First-principles data

the O interstitial at SiO2/polar Al0.25Ga0.75N interfaces (2.4 Å into the Al0.25Ga0.75N from interface 2, the N face, (000-1), of Al0.25Ga0.75N against SiO2, bonded to 2 Al + 2 Ga at charge +2, bonded to 2 Al + 1 Ga at charge -2) was studied in HISS (remark: one site in one model; a metastable level in HSE06; includes a wider rearrangement of the stack; the defect moves or rebonds away from this site; its depth differs with its charge; the same calculation in HSE06 missed its lab check), where its transition level above valence band of Al0.25Ga0.75N (+2/+1) equals 2.06 eV and its transition level above valence band of Al0.25Ga0.75N (+1/0) equals 1.85 eV.